DFT results

r2SCAN+rVV10 gives a freestanding (112)-oriented tetragonal ZrO$_{2}$ (P42/nmc) thin film with a thickness of 8 cation layers (indices referred to a 3.6 × 3.6 × 5.2 Å cell, in-plane lattice parameters optimized, as-cut areas used, clean surfaces) (remark: not checked against measurements; the film left that phase as it relaxed, and what it became depends on the search) an average Bader charge on the cations of cation plane 1, counting inwards from the surface (mean of the two sides) of 2.62 e, an average Bader charge on the cations of cation plane 2, counting inwards from the surface (mean of the two sides) of 2.66 e, an average Bader charge on the cations of cation plane 3, counting inwards from the surface (mean of the two sides) of 2.68 e and an average Bader charge on the cations of cation plane 4, counting inwards from the surface (mean of the two sides) of 2.67 e. r2SCAN+rVV10 predicts that an antipolar Pbca Hf$_{0.5}$Zr$_{0.5}$O$_{2}$ (211) slab in vacuum (5 cation layers) (indexed with a = 10.0 Å, b = 5.2 Å, c = 5.1 Å, alternating Hf/Zr layers, coverage of 8 H$_{2}$O per 90 Å² surface cell on each side) (remark: not checked against measurements; some molecules are loosely bound and turn easily; sensitive to the arrangement of H) has a layer-averaged cation Bader charge (cation layer 1, numbered from the side with the higher vacuum level) of 2.68 e, a layer-averaged cation Bader charge (cation layer 2, numbered from the side with the higher vacuum level) of 2.67 e, a layer-averaged cation Bader charge (cation layer 3, numbered from the side with the higher vacuum level) of 2.67 e, a layer-averaged cation Bader charge (cation layer 4, numbered from the side with the higher vacuum level) of 2.67 e and a layer-averaged cation Bader charge (cation layer 5, numbered from the side with the higher vacuum level) of 2.68 e. r2SCAN+rVV10 predicts that a free-standing (110) film of 4 cation layers cut from non-polar orthorhombic (Pbcn) HfO2 (indexed on a 4.9 × 5.7 × 5.2 Å cell, with 3 H2O taken up on each face per 39 Å² cell) (remark: not checked against measurements) has an average Bader charge on the cations of cation plane 1, counting inwards from the surface (mean of the two sides) of 2.67 e and an average Bader charge on the cations of cation plane 2, counting inwards from the surface (mean of the two sides) of 2.67 e.